1. underdense amorphous InGaZnO$_{4}$ of density 4.75 g/cm³, In atom (bonded to 5 O at 2.06 to 2.20 Å), defect-free quenched configuration #5: LAK on r2SCAN geometries (remark: such values missed their lab check, which had only other elements; a learned potential made the glass; the sign means little, as η is near 1) ¹¹⁵In NQCC (C_Q) 178 MHz